crystal, symmetry, system, theory, result
CaSc2Zr10C8O8, R-3m, -, r²SCAN, ρ_calc 5.12 g/cm^3; formation energy with respect to competing phases 165 meV per atom; E_coh 7.26 eV atom⁻¹; DOS at EF 0.08 per eV per atom
Rh3InBi2, P6/mmm, -, r²SCAN+rVV10, ρ_calc 11.32 g/cm^3; formation energy with respect to competing phases 142 meV per atom; E_coh 4.37 eV atom⁻¹; DOS at EF 0.37 per eV per atom
V2Ni7, C2/m, -, r²SCAN, ρ_calc 8.75 g/cm^3; formation energy with respect to competing phases 13 meV per atom; E_coh 4.84 eV atom⁻¹; DOS at EF 0.86 per eV per atom
PbMg3O2(BO3)2, P21/c, spin-unpolarized, r²SCAN+rVV10, ρ_calc 4.96 g/cm^3; E_coh 5.63 eV atom⁻¹